- interstitial O in amorphous InGaZnO4 of low density (5.53 g/cm³), at a site where it rests at charge 0 as a peroxide ion, with O bonded to Zn at 2.05 Å, Zn at 2.05 Å, Zn at 2.35 Å, and O bonded to Zn at 2.14 Å, In at 2.20 Å, In at 2.26 Å: DD-PBE0 (remark: a learned potential made the glass; not checked against measurements, and a related check on crystals missed; a single hole may be bound too weakly; one site in one model) transition level below conduction band (0/-1) 1.25 eV, transition level below conduction band (-1/-2) 1.66 eV, transition level above valence band (0/-1) 2.42 eV, transition level above valence band (-1/-2) 2.02 eV